{"formula": "Br₃Ru", "sg": "P6₃/mcm", "case": "neutral V_Br, in the ruthenium-rich limit, using a cell of 24 atoms", "xc": "rev-vdW-DF2", "remark": "doubtful: it includes the strain energy of another functional's geometry", "formation energy [eV]": 1.8}
{"formula": "In3Al3PSb5", "sg": "P3m1", "case": "neutral In vacancy (next to 4 Sb), 36-atom cell, from the pure elements", "xc": "PET-OMat-S (machine-learned potential)", "formation energy [eV]": 1.7}
{"formula": "LiLuTe₂", "sg": "P3̄m1", "case": "neutral V_Li, relative to the pure elements, supercell of 36 atoms", "xc": "DFT-PBEsol", "formation energy [eV]": 2.0}
{"formula": "ordered AgTe₀.₅S₀.₅", "sg": "Cmc2₁", "case": "neutral V_Ag (next to 2 S), relative to the pure elements, supercell of 32 atoms", "xc": "DFT-HSE06", "remark": "doubtful: it includes the strain energy of another functional's geometry", "formation energy [eV]": 0.3}
{"formula": "Zn6SeTe5", "sg": "Pm", "case": "neutral Te vacancy (site 4 of 5), 24-atom cell, from the pure elements", "xc": "DFT-HSE06", "remark": "doubtful: it includes the strain energy of another functional's geometry", "formation energy [eV]": 3.6}
{"formula": "Al₃As₃InP", "sg": "Pmm2", "case": "neutral As_P, relative to the pure elements, supercell of 32 atoms", "xc": "r²SCAN-L", "formation energy [eV]": 0.2}
{"formula": "Ta2AlC", "sg": "R3m", "case": "neutral H interstitial, 28-atom cell, from the pure elements", "xc": "mBEEF", "remark": "doubtful: it includes the strain energy of another functional's geometry", "formation energy [eV]": 0.3}
{"formula": "Hf₂S₈SnTi", "sg": "P3m1", "case": "neutral Hᵢ, relative to the pure elements, supercell of 36 atoms", "xc": "DFT-PBEsol", "remark": "doubtful: it includes the strain energy of another functional's geometry", "formation energy [eV]": 0.6}
{"formula": "Rh₂SnY", "sg": "P6₃/mmc", "case": "neutral V_Sn, relative to the pure elements, supercell of 32 atoms", "xc": "DFT-r2SCAN", "formation energy [eV]": 3.6}
{"formula": "GeSb₂Te₄", "sg": "R3̄m", "case": "neutral Ge_Sb, relative to the pure elements, supercell of 28 atoms", "xc": "DFT-PBEsol", "formation energy [eV]": 0.0}
{"formula": "BeCu2GeTe4", "sg": "I-4", "case": "neutral Ge interstitial, 40-atom cell, from the pure elements", "xc": "DFT-PBEsol", "formation energy [eV]": 1.4}
{"formula": "HfN₄Nb₂Zr", "sg": "P6̄m2", "case": "neutral Hf_Zr, relative to the pure elements, supercell of 32 atoms", "xc": "r²SCAN+D3(BJ)+SOC", "remark": "doubtful: it includes the strain energy of another functional's geometry", "formation energy [eV]": 0.1}